monoclinic hafnium oxide (space group P2_1/c), zirconium substitutional on hafnium neighboring a zirconium substitutional on hafnium, charge -1, spin 1/2, about C1 symmetry, nucleus: Hf with 7 O at 2.05 to 2.25 Å, 5.76 Å from the atom with the most spin | HSE06 hybrid DFT (remark: hardly checked against measurements for such a metal; the isotropic part lacks core polarization) | isotropic component of the ¹⁷⁷Hf hyperfine tensor 13.3 MHz | dipolar ¹⁷⁷Hf hyperfine coupling constant T (A∥ = a_iso + 2T) -0.34 MHz
tungsten (W) (space group Im-3m), step running along the [010] direction on the (100) facet, vicinal model: unreconstructed (901), single-height steps, terrace width = 14.2 Å | RPBE on rescaled PBEsol geometries (remark: the same calculation in r2SCAN+rVV10 missed its lab check; not converged with the slab's thickness or the k-mesh; the unreconstructed terrace may be unstable against steps) | step formation energy E_step per unit cell along the step -103 meV | step line energy -32.2 meV/Å
otherwise clean InSb(110), reaction H* + H* → H2(g) (recombinative desorption) at two bonded surface atoms (In-H and Sb-H), 1.80 nm² cell | r2SCAN+rVV10 (remark: not checked against measurements) | ΔE to the non-interacting products (reaction energy) -0.32 eV | reaction energy, final state = products on the surface before desorption -0.39 eV | desorption energy of the gas-phase product 0.07 eV
BN (space group F-43m), N on B's site, net spin 1 μB at charge -1 and 0 μB at charge -2, in a metastable form at charge -1 | HISS (remark: such values missed their lab check) | vertical emission energy for radiative electron capture at charge state -1 0.58 eV | vertical photoionization energy for electron emission from charge state -2 2.40 eV | vertical emission energy for radiative capture of a hole by the defect in charge state -2 4.26 eV | vertical photoionization energy for hole emission from charge state -1 6.07 eV
interstitial Fe atom in organosilicate glass (SiCOH) with 25% CH2 bridges, defect charge 0, energetically preferred site of each cell, arithmetic mean over cells | r2SCAN meta-GGA (remark: not checked against measurements; the glass is a bond-switching model) | solution energy relative to bulk Fe 3.08 eV | formation energy with μ_Fe set to the energy of an isolated Fe atom -1.55 eV
the aqueous oxidation of the Si-Ge bond of SiF3-Ge(SiH3)3 (a cluster model of SiGe) by H2O2, 3 further explicit waters, etchant at 1 mol/L, multistep oxidation | ωB97M-V/C-PCM//B3LYP-D4 (remark: this method missed its lab check) | ΔG of the reactant complex vs. separated reactants (25 °C) 29.5 kJ mol⁻¹ | Gibbs free energy of the first transition state (Si-O bond formation and H transfer) relative to the separated reactants at 25 °C 33.8 kJ mol⁻¹ | Gibbs free energy of the intermediate (adduct) relative to the separated reactants at 25 °C 41.9 kJ mol⁻¹ | G_rel of TS2 (Ge–O formation, Si–Ge and O–O scission, H-transfer, 25 °C, zero at isolated reactants) 67.2 kJ mol⁻¹ | ΔG of the product complex vs. separated reactants (25 °C) -418.5 kJ mol⁻¹
amorphous Si3N4 surface with 4.3 F/nm² and 4.3 NH/nm², etch step F2(g) → F (on a further H) + F (on a further N), with the surface's N-H parted, which frees HF (the first reaction of F2 near the Si-N back bond of (*N)3SiF), near the site: one N that starts bonded to Si at 1.74, Si at 1.77 and Si at 1.79 Å, 1.16 nm² cell | rev-vdW-DF2//r2SCAN+rVV10 (remark: not checked against measurements; one patch of a glass that a learned potential made; one site of one small amorphous model; the surface is metastable, as it has a lower form) | reactant adsorption energy (negative if bound) -0.37 eV
amorphous Ga-Zn oxide (Ga:Zn = 1:1), O atom (bonded to 3 Ga at 1.87 to 2.07 Å), defect-free, quenched sample 4 | r2SCAN meta-GGA (remark: such values missed their lab check; a learned potential made the glass) | electric quadrupole coupling constant C_Q of the O-17 nucleus 5.09 MHz | ηQ 0.50
tetragonal SrTiO3 (space group I4/mcm), Ni on Ti's site, charge -1, spin 1/2, about C1 symmetry | PBEsol on HSE06 geometries (remark: some of the distortion may be the host's own) | total net spin on nickel atoms 0.75 electrons | total net spin on oxygen atoms 0.20 electrons | total net spin on strontium atoms 0.00 electrons | total net spin on titanium atoms 0.05 electrons
H/Si(100)-(2×1) (two H per dimer, one on each atom), one impact of a neutral 5 eV H atom, normal incidence, impact parameter 1.92 Å to Si (1.2 Å below the top) and 0.14 Å to another Si (2.5 Å below the top), slab at 0 K, depths below the host's highest atom, negative above it | r2SCAN molecular dynamics (remark: one trajectory, not a mean) | potential energy gain after 76.6 fs 0.50 eV
a-In-Ga-O (cation ratio In:Ga = 3:1), In atom (bonded to 5 O; to 6 O without the defect; 3.49 Å from the defect) at an O vacancy (charge +2; the missing O was bonded to 2 In and 2 Ga; nearest metals Ga at 2.3 Å, In at 2.3 Å, Ga at 2.4 Å, In at 2.6 Å and Ga at 3.4 Å) | r2SCAN meta-GGA (remark: such values missed their lab check, which had only other elements; a learned potential made the glass; includes a lasting rearrangement of the glass) | ¹¹⁵In quadrupolar coupling constant C_Q 211 MHz | ηQ 0.29
alpha-alumina (space group R-3c), germanium substitutional on aluminum neighboring a germanium substitutional on aluminum, charge +1, spin 1/2, about C3 symmetry, nucleus: O with 2 Al at 1.85 to 1.88 Å and 1 Ge at 1.93 Å, 2.25 Å from the atom with the most spin, mean of 3 alike | PBEsol on HSE06 geometries (remark: this charge is never the stable one; the sign means little, as η is near 1) | oxygen-17 quadrupole coupling constant (QCC) 3.01 MHz